| Compound | Space group | Case | Method | Remark | Result |
|---|---|---|---|---|---|
| rock-salt MgO | - | nitrogen atom occupying an oxygen lattice site, charge +2, spin 1/2, about C2v symmetry, nucleus: Mg with 5 O at 1.93 to 2.16 Å and 1 N at 1.98 Å, 1.98 Å from the atom with the most spin, mean of 2 alike | HSE06 hybrid DFT | this charge is never the stable one | ²⁵Mg NQCC 10.9 MHz; EFG asymmetry parameter η 0.63; integrated spin magnetization in the atom's Voronoi volume -0.003 electrons; spin-up minus spin-down s occupation in the atom's PAW sphere -0.001 electrons; atomic p spin population ρ_p (PAW sphere) -0.002 electrons; atomic d spin population ρ_d (PAW sphere) -0.001 electrons |
| alpha-quartz SiO2 | P3221, No. 154 | pair made of a magnesium atom occupying a silicon lattice site and an oxygen monovacancy, charge +1, spin 1/2, about C1 symmetry, nucleus: Mg with 3 O at 1.80 to 1.96 Å, part of the defect, 1.96 Å from the atom with the most spin | DD-PBE0 on HSE06 geometries | HSE06, which gave the structure, may spread the hole too far | ²⁵Mg NQCC -36.0 MHz; integrated spin magnetization in the atom's Voronoi volume -0.004 electrons |
| β-Ga2O3 | C2/m, No. 12 | pair made of a magnesium atom occupying a gallium lattice site and an oxygen monovacancy, charge 0, spin 1/2, on the O site with 3 Ga at a mean 1.91 Å and the Ga site with 6 O at a mean 2.00 Å, about C1 symmetry, nucleus: Mg with 5 O at 1.96 to 2.11 Å, part of the defect, 3.45 Å from the atom with the most spin | DD-PBE0 on HSE06 geometries | this charge is never the stable one | ²⁵Mg NQCC 13.0 MHz; integrated spin magnetization in the atom's Voronoi volume 0.059 electrons |
| rutile SnO2 | P42/mnm, No. 136 | magnesium atom occupying a tin lattice site, charge +1, spin 3/2, about Cs symmetry, nucleus: Mg with 6 O at 1.96 to 2.22 Å, part of the defect, 2.18 Å from the atom with the most spin | r2SCAN on HSE06 geometries | a lower, rearranged state exists; the ground state is unsure | ²⁵Mg NQCC 7.69 MHz; integrated spin magnetization in the atom's Voronoi volume -0.013 electrons |
| InGaZnO4 | P2/m | Mg on Zn's site next to a vacancy of Zn, Ga and Zn ordered in rows, charge -1, spin 1/2, about C1 symmetry, nucleus: Mg with 5 O at 1.98 to 2.09 Å, part of the defect, 4.02 Å from the atom with the most spin | HSE06 hybrid DFT | this charge is never the stable one | ²⁵Mg NQCC -4.44 MHz; EFG asymmetry parameter η 0.38; integrated spin magnetization in the atom's Voronoi volume 0.000 electrons |
| alpha-Al2O3 | R-3c, No. 167 | pair made of a magnesium atom occupying an aluminum lattice site and an aluminum monovacancy, charge -1, spin 1/2, about C1 symmetry, nucleus: Mg with 5 O at 1.90 to 2.07 Å, part of the defect, 3.74 Å from the atom with the most spin | DD-PBE0 on HSE06 geometries | the ground state is unsure | ²⁵Mg NQCC 10.2 MHz; integrated spin magnetization in the atom's Voronoi volume 0.000 electrons |
| monoclinic ZrO2 | P21/c, No. 14 | magnesium atom occupying a zirconium lattice site, charge -1, spin 1/2, about C1 symmetry, nucleus: Mg with 6 O at 2.02 to 2.23 Å, part of the defect, 2.18 Å from the atom with the most spin | PBEsol on HSE06 geometries | this charge is never the stable one | ²⁵Mg NQCC 4.12 MHz; integrated spin magnetization in the atom's Voronoi volume -0.003 electrons |
| diamond cubic Si | - | substitutional magnesium impurity, charge -1, spin 1/2, about C3v symmetry, nucleus: Mg with 4 Si at 2.49 to 2.66 Å, part of the defect, 2.66 Å from the atom with the most spin | PBEsol on HSE06 geometries | - | ²⁵Mg NQCC 11.3 MHz; integrated spin magnetization in the atom's Voronoi volume 0.086 electrons |